At the r2SCAN level, PtAg₆Au₁₂ (R3̄) shows a states at Fermi level with spin-orbit coupling of 0.30 per eV per atom.

According to r2SCAN, Ce₂AmN₃ (Immm) has a plasma frequency of 1.45 eV, a rms Fermi velocity of 1.01 ×10⁵ m/s, a resistivity times mean free path of 30.4 ×10⁻¹⁶ Ω m², a lowest plasma frequency of 0.63 eV, a highest plasma frequency of 2.17 eV and a resistivity times mean free path along best axis of 13.3 ×10⁻¹⁶ Ω m².

At the r2SCAN level, MoMn₂ (P6₃/mmc) shows a volume of 13.5 Å³/atom.

According to r2SCAN, YScRh4Ga2 (P4/mmm) has an interband ε2 (3 eV) of 14 and an interband ε2 (5 eV) of 11.

According to r²SCAN+rVV10, K₂LaSmSe₄ (P2/m) has an electron mass (at 10° from a) of 0.55 m_e, an electron mass (along b) of 0.58 m_e and an electron mass (at 10° from the normal to the ab plane) of 0.78 m_e.

At the r2SCAN level, Ce₂ZrTiN₅ (Cmc2₁) shows an electrons per atom (filled shells, Ti 3d) of 2.2, a band centre from the Fermi level (filled shells, Ti 3d) of -3.68 eV, an electrons per atom (filled shells, N 2p) of 4.0 and a band centre from the Fermi level (filled shells, N 2p) of -3.24 eV.

According to r2SCAN, V4C2P (Cmcm) has a field gradient Vzz (C) of -0.83 ×10²¹ V/m², a field gradient's asymmetry (C) of 0.47, a field gradient Vzz (P) of -2.25 ×10²¹ V/m² and a field gradient's asymmetry (P) of 0.82.

According to r²SCAN+U, KPb₂UBr₈ (P2/m) has an electrons per atom (filled shells, K 3p) of 6.0, a band centre from the valence band top (filled shells, K 3p) of -13.72 eV, an electrons per atom (filled shells, Pb 6s) of 2.0, a band centre from the valence band top (filled shells, Pb 6s) of -8.12 eV, an electrons per atom (filled shells, Pb 6p) of 1.3 and an electrons per atom (filled shells, U 6d) of 1.7.

According to r²SCAN+rVV10, ammonium tetrafluoroaluminate (P4₂/mbc) has a bulk modulus of 61 GPa.

According to r2SCAN, Hf2SnB (P63/mmc) has a permittivity at 633 nm (ε1) of 3.5 and a permittivity at 633 nm (ε2) of 18.

At the r2SCAN level, Y₃NS₂ (Immm) shows a unscreened plasma energy of free electrons of 5.13 eV, a least unscreened plasma energy over polarisations of 4.07 eV, a lowest plasmon of 2.41 eV, a width of clear window above plasmon of 0.00 eV, a plasmonic quality −ε1/ε2 at 633 nm of 0.90 and a sunlight absorbed by an opaque piece of 43 %.

At the r²SCAN+rVV10 shifted to the HSE06 gap level, RbTlOsCl6 (C2) shows a refractive index at long wavelengths of 1.97, an electronic permittivity of 3.90, a refractive index at 589 nm of 2.01, a birefringence at long wavelengths of 0.114, a birefringence at 589 nm of 0.249 and an onset of direct absorption at 1 per μm of 1.57 eV.

At the r2SCAN level, Y₂PtZn (Fm3̄m) shows an absorption of a small sphere in water (400 to 700 nm) of 26 μm²/μm³ and an absorption of a small sphere in water (700 to 1350 nm) of 7.6 μm²/μm³.

At the r2SCAN level, ScMg4Pt5 (P4/mmm) shows a field gradient Vzz (Sc) of 1.51 ×10²¹ V/m², a field gradient's asymmetry (Sc) of 0.00, a quadrupole coupling size (Sc) of 8.02 MHz and a highest NQR line (Sc) of 1.72 MHz.

At the r2SCAN level, ZrTiIr (Pnma) shows a nearest neighbours (Ti–Ir) of 2.53 Å and a nearest neighbours (Zr–Ir) of 2.68 Å.

According to r2SCAN, LaTa₂Ge₂ (I4/mmm) has a volume of 20.7 Å³/atom.